Simulation summary

GaP (R-3m), neutral P interstitial, 28-atom cell by LDA => max. displacement of host atoms 1.191 angstrom